Computed values

Calculations on the reaction N-H* + MoO2Cl2 → N-MoO2Cl* + HCl (first ligand exchange) on TiN(111), with a full layer of NH in the places of the next N (surface supercell of 0.93 nm²) with RPBE//r2SCAN+rVV10 (remark: not checked against measurements; the path was followed in a higher electronic state) yield an adsorption energy prior to reaction, negative for binding of -0.26 eV.
Calculations on an O atom (bonded to 1 In, 1 Ga and 1 Zn; 3.02 Å from the defect) at interstitial H (charge -1; as H on metal; nearest metals Zn at 1.6 Å, In at 2.1 Å, Zn at 2.1 Å, Ga at 3.0 Å and In at 3.2 Å) in reduced-density amorphous InGaZnO4 (ρ = 4.75 g cm⁻³) with DFT-r2SCAN (remark: such values missed their lab check; a learned potential made the glass; usually not the lowest form at this charge) yield a C_Q (e²qQ/h) of ¹⁷O of 4.03 MHz and a quadrupolar asymmetry of 0.33.
Calculations on dissociative electron ionisation of an isolated VOCl molecule into VO⁺, atomic chlorine and 2 outgoing electrons with ωB97M-V//ωB97X-D3(BJ) (remark: not checked against measurements) yield a reaction threshold energy from thermochemistry at 0 K of 11.73 eV.
Calculations on the reaction O-H* + MoCl5 → O-MoCl4* + HCl on (101) face of α-cristobalite (SiO2) bearing 4.9 single silanol groups per square nanometer (10 Pa gas pressure, 1.63 nm² cell) with transition-state theory on r2SCAN+rVV10 (remark: this method missed its lab check on sticking probabilities; a higher saddle may lie on the way) yield a log10 of the rate constant of the reverse reaction in s⁻¹ at 250 °C of 12.7 and a log10 of the reactive sticking probability at 250 °C of 0.0.
Calculations on the reaction Ta(N(CH3)2)4(NH2)* + H* → Ta(N(CH3)2)3(NH2)* + HN(CH3)2* on N-terminated ε-TaN(10-11) with r2SCAN+rVV10//rev-vdW-DF2 (remark: the same calculation in rev-vdW-DF2 missed its lab check; a much lower path may exist) yield an energy barrier measured from the isolated adsorbed reactants of 3.04 eV.
Calculations on outward diffusion of N at the Pt(111) surface (the most weakly bound atom of an adsorbed layer of 4.2 N atoms/nm² (2 per cell), with the others left on the surface, from its most stable site up to 2.15 Å deep to that on the surface) with r2SCAN+rVV10 on rescaled rev-vdW-DF2 geometries (remark: not checked against measurements) yield an overall classical barrier height (ZPE excluded) of 0.30 eV.
With harmonic transition-state theory on r2SCAN+rVV10//rev-vdW-DF2, we obtain for dissociation of adsorbed RuCl2(CO)2 into RuCl(CO)2* and Cl* on Al-terminated RuAl(100) (remark: the same calculation in rev-vdW-DF2 missed its lab check on barriers; the barrier may be too low, as DFT didn't follow the whole path) a log₁₀ of the forward rate constant k_f (s⁻¹) at 200 °C of 9.8, a log₁₀ of the forward rate constant k_f (s⁻¹) at 300 °C of 10.5, a log₁₀ of the forward rate constant k_f (s⁻¹) at 400 °C of 11.1 and a log10 of the backward rate constant in site⁻¹ s⁻¹ at 300 °C and unit coverages of 5.0.
With DFT-HSE06, we obtain for a complex of substitutional arsenic and substitutional carbon (As_Si–C_Si) in silicon-I (total magnetic moment 0 μB for q = +1 and 1 μB for q = 0) (remark: the pair isn't bound at some charges) a ΔQ in the one-dimensional configuration coordinate diagram (+1/0) of 3.47 amu^½ Å and a maximum ionic displacement between the +1 and 0 charge states of 0.52 Å.
Calculations on the gas-phase dissociative ionization e⁻ + PhNMe2 → C8H10N⁺ (SMILES [CH2]N(C)c1ccccc1) + H + 2 e⁻ (parent molecule: N,N-dimethylaniline) with ωB97M-V//ωB97X-D3(BJ) yield a reaction threshold energy from thermochemistry at 0 K of 9.39 eV.
With DFT-PBEsol, we obtain for Nb at the Σ5 (001) twist grain boundary in bcc Mo (0.99 nm² per solute atom) (remark: only its sign in r2SCAN was checked against measurements) a Δ(2γ_int) per solute atom in the Rice-Wang model, solute at its most stable site on either fracture surface (negative = embrittling) of -0.06 eV.
Calculations on the reactant complex of the gas-phase abstraction TaF5 + H → TaF4 + HF (doublet) with ωB97X-D3(BJ) yield a Ta-F internuclear distance for the bond broken in going from reactants to products of 1.85 Å, a Mayer bond order of the Ta–F bond broken in the reaction of 1.07, a d(H–F) for the bond formed by the reaction of 3.46 Å and a Mayer bond order (MBO) of the H–F bond created during the reaction of 0.00.
Calculations on an O atom (in CHO2; bonded to C, and to Ru of the surface) of reacted HCOOH (split into CHO2 (on Ru) and H (on Ru)) on adsorbate-free Ru(0001) (areal coverage of 0.99 per square nanometer) with RPBE ΔSCF on r2SCAN+rVV10 geometries (remark: other products may be lower) yield an O 1s core-level binding energy relative to E_F (calibrated against one experimental peak) of 531.06 eV.
With B2GP-PLYP-D3(BJ)//ωB97X-D3(BJ), we obtain for gaseous Ta(OEt)5 (name: pentaethoxotantalum) (remark: not checked against measurements; the ion is at best metastable) an AEA of -0.33 eV and an anion VDE of 0.45 eV.
Calculations on a C atom (bonded to 3 Si at 1.81 to 1.85 Å; 1.6 Å from the defect's centre; 0.9 Å into the 4H-SiC from the interface at the C face (000-1) of 4H-SiC) at interstitial H (charge -1; 0.7 Å into the amorphous SiO2 from the interface at the C face (000-1) of 4H-SiC) in a stack of nitrided SiO2 on the polar faces of 4H-SiC with r2SCAN ΔSCF on HSE06 geometries (remark: atoms' shifts narrowly missed their lab check; one small model of the interface; the H stays a proton, with its electrons on the stack's own atoms) yield a XPS binding-energy shift of C 1s from the same atom's defect-free value of -3.78 eV.
Calculations on gaseous Ga(C9H15N2)(Me)2 (C9H15N2 has SMILES CC(C)(C)NCc1ccc[n-]1) (from the crystal with space group P21/c, 4 formula units per primitive cell, hypothetical packing copied from the Al analogue) with rev-vdW-DF2 yield a dipole moment magnitude of 5.38 D, a Ga-N bond length (avg.) of 2.062 Å and a Ga-C bond length (avg.) of 1.974 Å.
With optB88-vdW//rev-vdW-DF2, we obtain for the dissociation of SiClN(C(CH3)(NCH(CH3)2))(CH(CH3)2)* into SiN(C(CH3)(NCH(CH3)2))(CH(CH3)2)* and Cl* on Ni-terminated δ-Ni2Si(100) (b < a < c setting) (remark: the same calculation in rev-vdW-DF2 missed its lab check) a transition-state energy relative to the adsorbed reactant of 0.37 eV.
Calculations on Al0.75Sc0.25N (wurtzite), O content 6.25% of anion sites, compensating cation vacancies 2.08% of cation sites (zero stress, single Al35Sc12N45O3 SQS, homogeneous polarization switching via the nonpolar h-BN-like phase) with HSE06 on r2SCAN+rVV10 geometries (remark: not checked against measurements) yield a ferroelectric switching barrier of 124.5 meV per formula unit.
Calculations on CH3NH(ads) → CH2NH(ads) + H(ads) on CoSi2(110) with mixed Co/Si termination with harmonic transition-state theory on optB88-vdW//rev-vdW-DF2 (remark: the same calculation in rev-vdW-DF2 missed its lab check on barriers) yield a log₁₀ of the forward rate constant k_f (s⁻¹) at 200 °C of 2.3, a log₁₀ of the forward rate constant k_f (s⁻¹) at 300 °C of 4.1, a log₁₀ of the forward rate constant k_f (s⁻¹) at 400 °C of 5.3 and a log10 of the backward rate constant in site⁻¹ s⁻¹ at 300 °C and unit coverages of 6.7.
Calculations on the initial uptake of bis(ethylcyclopentadienyl)ruthenium after the inhibitor bis(dimethylamino)dimethylsilane (100 Pa; a full layer wherever it stays) on Cu2O(100) model of Cu native oxide (5.6 bridging OH nm⁻²) compared with the methylated amorphous SiO2 model of SiOCH (2.8 Si-CH3 nm⁻², 1.4 OH nm⁻²) (P_prec = 10 Pa) with transition-state theory on r2SCAN+rVV10 (no better than guessing on published processes) (remark: this method missed its lab check on sticking probabilities; first steps on ideal surfaces, not a film's selectivity; one patch of a glass that a learned potential made; the slab may have a lower form; this approach missed its lab check on selectivity; uptake on SiOCH may be too high; uptake on oxidised Cu is rough) yield a base-10 logarithm of the oxidized-Cu-to-SiOCH uptake rate ratio at 150 °C of 13.6, a base-10 logarithm of the oxidized-Cu-to-SiOCH uptake rate ratio at 250 °C of 10.5 and a base-10 logarithm of the oxidized-Cu-to-SiOCH uptake rate ratio at 350 °C of 8.2.
With RPBE on rescaled rev-vdW-DF2 geometries, we obtain for the Si-terminated IrSi(011) slab with Mo substituted at one Si site 4.5 Å below the surface (axis convention b < a < c) (remark: the same calculation in rev-vdW-DF2 missed its lab check on pure metals; a whole plane shifted sideways, so it may depend on the slab's size) a Mo_Si defect formation energy with chemical potentials from solid Mo and solid Si of 2.07 eV.
With transition-state theory on optB88-vdW//r2SCAN+rVV10, we obtain for the reaction Hf(MeCp)2Me2 → Hf(MeCp)Me2* + MeCp* (Hf(MeCp)2Me2 = dimethylbis(methylcyclopentadienyl)hafnium) on clean tungsten (110) surface (10 Pa gas pressure, 1.13 nm² cell) (remark: r2SCAN+rVV10 missed its lab check on sticking probabilities; a higher saddle may lie on the way; crowded by its periodic images; no saddle was found; other bonds change too; the adsorbed molecule has a nearly broken bond; the product can fall back, so it assumes a further step that takes 1 s; with estimated vibrations) a log10(r_net / s⁻¹) per site at 150 °C, competing reactions neglected of -3.4, a log10(r_net / s⁻¹) per site at 250 °C, competing reactions neglected of -2.7, a log10(r_net / s⁻¹) per site at 350 °C, competing reactions neglected of -2.2 and a log10(r_net / s⁻¹) per site at 450 °C, competing reactions neglected of -3.4.
With r2SCAN+rVV10, we obtain for a vacuum-separated ZrO2 (001) slab containing 4 cation planes and constructed from the non-centrosymmetric orthorhombic structure (space group Pca2_1) (c-axis polarization, per 27 Å² cell: 1 extra F⁻ on the positive side, 1 F in place of O on the negative side) (remark: not checked against measurements) a ⟨M–F⟩ bond length of 2-coordinated F at the positive polar (P⁺) termination of 2.26 Å, an avg. Bader charge of F (CN = 2, +P surface) of -0.79 e, a ⟨M–O⟩ bond length of 2-coordinated O at the positive polar (P⁺) termination of 2.02 Å, an avg. Bader charge of O (CN = 2, +P surface) of -1.28 e, a ⟨M–O⟩ bond length of 3-coordinated O at the positive polar (P⁺) termination of 2.17 Å and an avg. Bader charge of O (CN = 3, +P surface) of -1.26 e.
With ωB97M-V//ωB97X-D3(BJ), we obtain for the gas-phase dissociative electron attachment e⁻ + AlMe2(NH3) → AlMe(NH3) + CH3⁻ (remark: not checked against measurements) a reaction threshold energy from thermochemistry at 0 K of 2.12 eV.
With rev-vdW-DF2, we obtain for the reaction CHCHCHCHC* + O* → CCHCHCHC* + OH* on Ir(111) (remark: a much lower path may exist) a C-H bond length in the transition state (breaking bond) of 1.30 Å, a H-O separation at the saddle point for the nascent bond of 1.31 Å, an imaginary frequency of the transition state (magnitude, rigid slab) of 1377 cm-1, a net charge on the adsorbate at the saddle point (Bader partitioning) of -1.05 e and a ΔZPE‡ (forward) of -0.14 eV.
Calculations on Rh-on-Rh(111) thermal ALD (Rh(C5H4Et)(cod) → O2) (doses: 10 Pa for 2 s then 100 Pa for 10 s, with 5 s purges, cod: 1,5-cyclooctadiene) with a mean-field microkinetic model on rev-vdW-DF2 (worse than guessing on published processes) (remark: this model missed its lab check; depends on steps whose barriers are unknown; the model has no sink for the precursor's carbon, so any that stays limits growth; rests on which adsorbates are assumed to crowd each other; the precursor may go on decomposing, so the real window may end far lower; the film may be impure) yield an ALD window start temperature (temperature scan 50 to 400 °C) of 200 °C.
With rev-vdW-DF2//r2SCAN+rVV10, we obtain for N2O on hydroxylated monoclinic HfO2(-111) with 2.3 terminal and 2.3 bridging OH per nm² (associative (non-dissociative) adsorption at 0.76 nm⁻²) (remark: not checked against measurements) an E_ads (negative for stable adsorption) of -0.46 eV.
Calculations on the nearest metal to an H on metal at an O vacancy holding one H (charge -1; with two electrons trapped on metals) in amorphous phase of In-Ga-Zn-O with 3:2:1 cation stoichiometry with r2SCAN ΔSCF (remark: not checked against measurements; a learned potential made the glass; without the cell's charged background, about 0.2 eV higher per unit of positive charge; most sites may ionize in a larger cell; some sites include a lasting rearrangement of the glass; most sites are probably less stable than at charge +1) yield a site-averaged In 3d CLS (4 In sites, site BE minus mean In BE in the defect-free film) of 0.02 eV, an In 3d BE shift vs. the defect-free film's In mean (lowest of 4 In sites) of -0.24 eV and an In 3d BE shift vs. the defect-free film's In mean (highest of 4 sites occupied by In) of 0.55 eV.
With DFT-r2SCAN, we obtain for a complex of germanium at the aluminum position and a nitrogen vacancy defect (Ge_Al–Vac_N) in 2H-aluminum nitride (ground-state structure at each charge state q) (remark: not checked against measurements) a lowest principal value of the elastic dipole tensor for q = +2, E_F = E_VBM (positive = expansive) of -5.2 eV, a second-largest principal value of the elastic dipole tensor P_ij at q = +2 with the Fermi level at the valence band edge (positive sign for expansion) of -2.9 eV and a maximum principal elastic dipole, charge +2, E_F − E_VBM = 0 (positive for expansion) of 15.1 eV.
Calculations on the cleavage of the Si–O bond by aqueous H2F3⁻ in the Si(OSiH3)F2-OSiH3 cluster model of SiO2 (explicit solvation by 3 further H2O, 1 mol dm⁻³ etchant, associative mechanism as an alternative to the lowest route found) with r2SCAN-D4/SMD//B3LYP-D4 (remark: this method missed its lab check) yield a Gibbs free energy barrier at 25 °C (largest rise from the reactants or any preceding minimum) of 28.7 kJ mol⁻¹.
With r2SCAN+rVV10 on rescaled rev-vdW-DF2 geometries, we obtain for interstitial fluorine just below the Ni/Si-terminated (111) surface of NiSi (axes b < a < c, the most weakly bound atom of an adsorbed layer of 5.2 F atoms/nm² (4 per cell), with the others left on the surface, most stable site 2.15 to 4.3 Å deep) (remark: the same calculation in rev-vdW-DF2 missed its lab check on pure metals) a relative energy (on-surface fluorine taken as zero) of 3.68 eV.
Calculations on an In atom (bonded to 6 O at 2.06 to 2.33 Å) in amorphous phase of In-Ga-Zn-O with 5:1:6 cation stoichiometry (defect-free, melt-quenched sample 1) with HSE06 on r2SCAN geometries (remark: such values missed their lab check, which had only other elements; a learned potential made the glass) yield a ¹¹⁵In quadrupolar coupling constant C_Q of -186 MHz.
Calculations on an O atom (neighbours Ga at 1.94 Å (which has 4 O), In at 2.07 Å (4 O), In at 2.19 Å (6 O), In at 2.30 Å (6 O)) in amorphous phase of In-Ga-Zn-O with 3:1:1 cation stoichiometry (defect-free, melt-quenched sample 2) with HSE06 ΔSCF on r2SCAN geometries (remark: not checked against measurements; a learned potential made the glass) yield an E_B(O 1s) − ⟨E_B(O 1s, defect-free film)⟩ of 0.98 eV.